Simulation summary

Task: estimate the r2SCAN+U result for Tl2HgUCl6 (P1).
Answer: magnetic moment 0.20 μB/atom

Q: What does r2SCAN+U+rVV10 give for Tl3TiCl6 (P21/c)?
A: The magnetic moment is 0.10 μB/atom.

Q: What does DFT-r2SCAN give for TiTaNbW (F-43m)?
A: The magnetic moment is 0.00 μB/atom.

Q: What does DFT-r2SCAN give for W2Mn3Fe (P63/mmc)?
A: The magnetic moment is 0.00 μB/atom.